Crystal	Symmetry	Theory	Result
PaAgCsTe₃	#11	HSE	computed band gap E_g 1.48 eV
Al₅Ir₆Mn	#65	r²SCAN	Mn-3d N(E_F) per eV per Mn atom 0.19; Ir-5d N(E_F) per eV per Ir atom 0.16; Al-3p N(E_F) per eV per Al atom 0.051